compound & symmetry & system & theory & remark & result & experiment \\
\hline
alpha-NbPd$_{3}$ & - & under biaxial strain of -0.8% in the (100) plane & PET-OMat-S (machine-learned potential) & - & strain energy E$_{s}$ 1.539 meV/atom; average in-plane stress (σ$_{xx}$ + σ$_{yy}$)/2 (tensile > 0) -1.900 GPa & - \\
MgZnO2 & P3m1 & P3m1 order with 17% unlike pairs & PBEsol+D3 & - & mean atomic volume 11.8 Å³ per atom & - \\
Zn2PI & P-6m2 & - & PET-OMAD-S (machine-learned potential) & - & single-crystal elastic constant C11 51.05 GPa; single-crystal elastic constant C12 100.1 GPa; single-crystal elastic constant C13 31.22 GPa; single-crystal elastic constant C33 123.7 GPa; single-crystal elastic constant C44 -3.27 GPa & - \\
ThRu$_{3}$Si$_{2}$ & P6/mmm & under biaxial strain of +3% in the (11$\bar{2}$0) plane & r2SCAN & - & lattice parameter a 5.737 Å; lattice parameter c 3.667 Å; volumetric mass density 9.667 g/cm^3; average distance from each atom to its closest neighbor 2.578 Å; min. Th–1NN distance 3.229 Å; longest Th–X distance (X = first-shell neighbor) 3.667 Å & - \\
Mn$_{2}$SbPb & P$\bar{6}$m2 & under biaxial strain of -1% in the (0001) plane & MS2 & - & total magnetic moment per atom 1.70 μ_B/atom & - \\
FeBr$_{2}$ (iron(II) bromide) & - & 2D slab, biaxial in-plane strain ε = +2% & LDA & without LO-TO splitting & ω$_{max}$(Γ) 239 cm^-1 & - \\
MgLaHg$_{2}$ & Fm$\bar{3}$m & uniaxial [110] strain of -1% & PBE & - & volumetric mass density 9.110 g/cm^3; average distance from each atom to its closest neighbor 3.203 Å; min. La–1NN distance 3.217 Å; longest La–X distance (X = first-shell neighbor) 3.225 Å; average transverse strain 0.359 % & - \\
wurtzite gallium nitride & - & [11$\bar{2}$0] axis strained by +1.5%, remaining dimensions unchanged & r2SCAN & - & theoretical direct gap E$_{g}$,dir 2.227 eV & unstrained GaN (hexagonal, P63mc): band gap 3.44 eV (298 K) \\
1T-platinum ditelluride & - & - & r²SCAN+rVV10 & - & wavenumber of the lowest-lying optical phonon at the Brillouin zone centre (negative if imaginary) 106.8 cm^-1 & - \\
NaTi$_{2}$VF$_{11}$ & C2/m & - & PBE+U & - & highest spin magnetic moment among all atomic sites 2.610 μB & - \\
HgCdTe$_{2}$ & R3m & - & r2SCAN & - & single-crystal elastic constant C33 66.26 GPa; single-crystal elastic constant C44 11.93 GPa; Poisson's ratio (Voigt–Reuss–Hill average) 0.345; longitudinal wave velocity of the polycrystalline aggregate 2.966 km s⁻¹; transverse sound velocity v$_{t}$ of the polycrystalline aggregate 1.442 km s⁻¹; Debye temperature derived from elastic moduli 147.0 K & - \\
MnMgSe$_{2}$ & R3m & - & MACE-MPA-0 (machine-learned potential) & not the ground state & bulk modulus B 45 GPa & - \\
chalcopyrite cadmium tin arsenide & - & - & PBEsol & - & bulk modulus B 55 GPa & - \\
InGa$_{2}$Al$_{3}$As$_{6}$ & Pm & - & PBE0@PBE & - & theoretical direct gap E$_{g}$,dir 2.482 eV & - \\
WC-type NbN & P-6m2 & +0.5% biaxial strain in the (0001) plane & r2SCAN & - & wavenumber of the lowest-lying optical phonon at the Brillouin zone centre (negative if imaginary) 512.9 cm^-1 & - \\
WMoSe4 & P-6m2 & - & GFN1-xTB (tight binding) & - & mean atomic volume 19.3 Å³ per atom & - \\
Li$_{2}$CdSnGa$_{2}$ & R3m & - & MACE-MPA-0 (machine-learned potential) & without LO-TO splitting & ω$_{max}$(Γ) 260 cm^-1 & - \\
Zr5Al2C3 & R-3m & +0.8% biaxial strain in the (11-20) plane & AM05 & - & electronic density of states near the Fermi level (within about 0.2 eV) 0.309 states/eV per atom & - \\
NiCu$_{2}$ & I4/mmm & under biaxial strain of +1.6% in the (001) plane & r2SCAN & - & theoretical electronic band gap 0.00 eV & - \\
CaRu$_{2}$SnO$_{6}$ & R32 & - & MACE-MPA-0 (machine-learned potential) & - & mean atomic volume 11.9 Å³ per atom & - \\
Bi6Te5Se & P3m1 & +2% uniaxial strain along [1-100], other dimensions held & PBE+D3(BJ) & - & average distance from each atom to its closest neighbor 3.091 Å; min. Bi–1NN distance 3.060 Å; longest Bi–X distance (X = first-shell neighbor) 3.278 Å & - \\
Al$_{5}$P$_{3}$As$_{2}$ & I$\bar{4}$m2 & - & PBEsol & doubtful & conduction-band effective mass 0.36 m0 & - \\
Ti2Fe4SnC & P4/mmm & at 12 GPa & PBEsol & - & mean atomic volume 10.9 Å³ per atom & - \\
WMoN$_{2}$ & P$\bar{6}$m2 & P$\bar{6}$m2 ordered phase, 25% dissimilar pairs & PBEsol & - & mean atomic volume 10.1 Å³ per atom & - \\